Ag<sub>2</sub>Ba<sub>2</sub>S<sub>2</sub>Se (C2/m)
functional: AM05
formation enthalpy: -1.17 eV per atom

InZnPt (F-43m)
functional: SG4
formation enthalpy: -0.33 eV per atom

Ca<sub>2</sub>PH (P-3m1)
functional: PBEsol
formation enthalpy: -0.71 eV per atom

Ba2AsP7 (P1)
functional: PET-OMAD-S (machine-learned potential)
formation enthalpy: -0.42 eV per atom

Pd<sub>2</sub>ZrLa (P4/mmm)
functional: LDA
remark: doubtful: it includes the strain energy of another functional's geometry
formation enthalpy: -0.64 eV per atom

ordered WSi<sub>0.5</sub>Ge<sub>0.5</sub> (P2/m)
functional: N12
formation enthalpy: 0.15 eV per atom

PbSnTl<sub>2</sub>S<sub>3</sub> (Cm)
functional: PBEsol
formation enthalpy: -0.43 eV per atom

AgPtY<sub>2</sub> (Amm2)
functional: BLYP
remark: doubtful: it includes the strain energy of another functional's geometry
formation enthalpy: -0.91 eV per atom

AgZnAsO<sub>4</sub> (Cmcm)
functional: r2SCAN
formation enthalpy: -1.19 eV per atom

ordered Hf<sub>0.5</sub>Ti<sub>0.5</sub>SnC<sub>2</sub> (P3m1)
functional: PET-MAD-S 1.6+D3(BJ) (machine-learned potential)
formation enthalpy: 0.20 eV per atom

ordered TlGaS<sub>0.5</sub>Te<sub>1.5</sub> (P3m1)
functional: PET-OMAD-S (machine-learned potential)
remark: doubtful: it includes the strain energy of another functional's geometry
formation enthalpy: -0.16 eV per atom

AlIn<sub>2</sub>N<sub>3</sub> (Pm)
functional: PBEsol
formation enthalpy: -0.42 eV per atom